{"compound": "amorphous In-Ga-Zn oxide (In:Ga:Zn = 3:1:1)", "system": "In atom (bonded to 6 O; 3.99 Å from the defect) at an O vacancy with one H 2.1 Å away (charge -1; as H on metal; the missing O was bonded to 1 In and 3 Zn; the metals nearest to the vacant site are Zn at 1.6 Å, Zn at 1.9 Å, In at 2.0 Å, Zn at 2.7 Å and Zn at 3.3 Å)", "method": "HSE06 on r²SCAN geometries", "remark": "such values missed their lab check, which had only other elements; a learned potential made the glass; it may ionize in a larger cell; metals trap two of the electrons, and in HSE06 such forms are almost never as stable as charge +1", "C_Q(¹¹⁵In) [MHz]": 146}
{"compound": "a-InZnO (In:Zn = 2:1)", "system": "In atom (bonded to 6 O; 3.79 Å from the defect) at an O vacancy (charge +2; the missing O was bonded to 3 In; nearest metals In at 2.0 Å, In at 2.5 Å, In at 3.4 Å, In at 3.5 Å and In at 3.7 Å)", "method": "HSE06 on r²SCAN geometries", "remark": "such values missed their lab check, which had only other elements; a learned potential made the glass", "C_Q(¹¹⁵In) [MHz]": -131}